Task: estimate the DFT (r2SCAN) result for InPd5Y2 [I4mm, No. 107].
Answer: computed band gap 0.0 eV

Task: estimate the DFT (r2SCAN) result for CoZr3 [I-42m, No. 121].
Answer: electrons per atom (filled shells, Zr 4d) 3.1, band centre from the Fermi level (filled shells, Zr 4d) -1.60 eV, electrons per atom (filled shells, Co 3d) 7.9 and band centre from the Fermi level (filled shells, Co 3d) -1.97 eV

Q: What does r²SCAN+rVV10 give for CsTlHfBr6 [P-31c]?
A: The mean Bader basin volume (Cs) is 39.4 Å³, the mean Bader basin volume (Tl) is 34.3 Å³, the mean Bader basin volume (Hf) is 12.5 Å³ and the mean Bader basin volume (Br) is 41.2 Å³.

Q: What does DFT (r2SCAN) give for InPd2Ba2 [C2/c, No. 15]?
A: The quadrupole coupling size (Pd) is 176 MHz, the highest NQR line (Pd) is 51.0 MHz, the field gradient Vzz (In) is -3.56 ×10²¹ V/m², the field gradient's asymmetry (In) is 0.08, the quadrupole coupling size (In) is 66.4 MHz and the highest NQR line (In) is 11.1 MHz.

Task: estimate the DFT (r2SCAN) result for CaLaIr4Ga4 [P4/mmm].
Answer: states at the Fermi level per eV per atom of its element (Ca 3d) 0.48, states at the Fermi level per eV per atom of its element (La 5d) 0.83, states at the Fermi level per eV per atom of its element (La 4f) 0.080, states at the Fermi level per eV per atom of its element (Ir 5d) 0.39, states at the Fermi level per eV per atom of its element (Ga 4s) 0.078 and states at the Fermi level per eV per atom of its element (Ga 4p) 0.40

Q: What does r²SCAN+U give for double perovskite CrSr2SbO6 [C2/m, No. 12]?
A: The sizes of spin moments (with spin-orbit coupling, Cr) is 2.43 μB.

Q: What does hybrid DFT (HSE06) give for CuCrN4H12O4 [C2/c, No. 15]?
A: The computed least direct gap is 3.42 eV.

Task: estimate the DFT (r2SCAN) result for In3Ni12Cr [P4/mmm, No. 123].
Answer: states at the Fermi level 0.81 per eV per atom